Computed values

formula; space group; system; theory; result
B2SbAs; Cm; -; GGA-PBEsol; atomic volume 15.7 Å³ per atom
YAB (YAl3B4O12); R32; at 12 GPa; HSE; electron band mass 1.82 m_e